r2SCAN meta-GGA gives an O atom (bonded to 2 In, 1 Ga and 1 Zn; 3.71 Å from the defect) at interstitial H (charge +1; as a hydroxyl; nearest metals Ga at 2.3 Å, Zn at 2.5 Å, Zn at 2.5 Å, In at 2.6 Å and Zn at 2.7 Å) in InGaZnO₄ with an amorphous structure (remark: such values missed their lab check; a learned potential made the glass; the sign means little, as η is near 1) a ¹⁷O C_Q of 2.32 MHz and an electric field gradient asymmetry parameter of 0.91.
r2SCAN with semicore states gives an O atom (bonded to 2 Ga and 1 Zn at 1.83 to 2.00 Å) (the higher in coupling of 2 such) in amorphous Ga-Zn oxide (Ga:Zn = 1:1) (defect-free, quenched sample 1) (remark: such values missed their lab check; a learned potential made the glass) a ¹⁷O C_Q of 5.87 MHz.
HSE06 on r2SCAN geometries predicts that an O atom (bonded to 2 In and 1 Ga; 3.79 Å from the defect) at an O vacancy (charge +2; the missing O was bonded to 3 In and 1 Ga; nearest metals In at 2.2 Å, Ga at 2.3 Å, In at 2.5 Å, In at 2.6 Å and Ga at 3.8 Å) in amorphous In-Ga oxide (In:Ga = 1:1) (remark: such values missed their lab check; a learned potential made the glass) has a ¹⁷O C_Q of 4.82 MHz.
r2SCAN meta-GGA gives an O atom (neighbours Ga at 1.89 Å (which has 4 O), Zn at 1.97 Å (4 O), In at 2.13 Å (5 O), In at 2.21 Å (5 O); 2.91 Å from the defect) at an O vacancy (charge +2; the missing O was bonded to 1 In, 1 Ga and 2 Zn; nearest metals Zn at 2.1 Å, In at 2.5 Å, Ga at 2.6 Å, Zn at 2.7 Å and Zn at 3.5 Å) in amorphous In-Ga-Zn oxide (In:Ga:Zn = 4:2:3) (remark: such values missed their lab check; a learned potential made the glass; includes a lasting rearrangement of the glass) a ¹⁷O C_Q of 1.35 MHz and an electric field gradient asymmetry parameter of 0.60.